Computed values

Compound; Case; Theory; Remark; Result
aluminum diffusion along the Σ11 (113)[1-10] symmetric tilt grain boundary in face-centered cubic iridium; -; RPBE; the same calculation in r2SCAN missed its lab check; "substitutional aluminum energy relative to the most stable aluminum state there 0.00 eV; energy difference between the substitutional Al–vacancy pair on Ir sites and the most stable state of Al there 1.26 eV"
diffusion of Al along the Rh(111)–β-Si3N4(0001) coincidence boundary; domain-matched at 25:3 surface unit cells, 30° twist, Si3N4 carrying strains of 2% and 2%; RPBE; "the same calculation in r2SCAN missed its lab check; an idealized interface"; "substitutional aluminum energy relative to the most stable aluminum state there 0.00 eV; energy difference between the substitutional Al–vacancy pair on Rh sites and the most stable state of Al there 0.72 eV; energy of the Al interstitial/interstitialcy relative to the lowest-energy Al configuration there 1.13 eV"
interfacial diffusion of Al along the Ti-terminated Rh(111)–TiN(111) coincidence boundary; domain-matched at 16:13 surface unit cells, 13.9° twist, TiN carrying strains of -0.4% and -0.4%; DFT (r2SCAN); "this method missed its lab check; an idealized interface"; substitutional aluminum energy relative to the most stable aluminum state there 0.00 eV